Computed values

| Formula | Space group | Theory | Calculated E_gap [eV] |
|---|---|---|---|
| Na₇O₂BrCl₂ | I4/mmm, no. 139 | HSE | 3.5 |